DFT results

wurtzite gallium nitride, complex of substitutional indium on the gallium site and a nitrogen vacancy (In_Ga–V_N), charge +3, atom: Ga with 3 N at 1.87 to 1.88 Å, 2.3 Å from the defect | HSE06 ΔSCF on r2SCAN geometries (remark: such values missed their lab check, which had only other elements) | core-level Ga 2p binding-energy shift (relative to the perfect crystal) 2.08 eV